First-principles data

Y₃Hg₂Al₇ (R-3m, rhombohedral)
functional: PET-MAD-S 1.6 (machine-learned potential)
formation energy from the elements: -0.4 eV per atom

Hf5Fe (C2/m)
functional: DFT-r2SCAN
unit-cell edge length a: 10.68 Å
cell parameter along the b axis: 3.222 Å
lattice constant c: 7.382 Å
crystal density: 13.20 g/cc
average distance from each atom to its closest neighbor: 2.757 Å
interaxial angle β in the conventional cell: 110.2 deg

CaZn₃O₄ (P1, triclinic), P1 site ordering, fraction of unlike pairs = 42%
functional: PBEsol+U
remark: doubtful: it includes the strain energy of another functional's geometry
total energy with respect to the Cm-ordered phase: -0.005 meV/atom

Ga₄BPAs₄ (Imm2, orthorhombic), (100) plane strained biaxially by +1%
functional: GFN1-xTB (tight binding)
elastic strain energy: 1.900 meV/atom
mean in-plane normal stress in the tension-positive convention: 1.403 GPa